LiNiPtO4 (space group Imma) by r2SCAN+U -> Ni 3d orbital occupancy per atom 8.1, Ni 3d-band center vs. VBM (occupied states) -3.61 eV, Pt 5d orbital occupancy per atom 7.6, Pt 5d-band center vs. VBM (occupied states) -3.83 eV, O 2p orbital occupancy per atom 5.0, O 2p-band center vs. VBM (occupied states) -3.86 eV